DFT results

Experimentally, Ti4Ni2O (phase not stated) has a Young's modulus of 261.9 GPa (reaction phase in brazed joint, nanoindentation).
Q: What does GGA-PBEsol give for Ti4Ni2O (space group #227)?
A: The G (polycrystalline average) is 71.1 GPa, the tensile modulus (isotropic) is 189 GPa, the polycrystalline Poisson's ratio ν is 0.331, the elastic stiffness constant C11 is 280 GPa, the elastic stiffness constant C12 is 140 GPa and the elastic stiffness constant C13 is 140 GPa.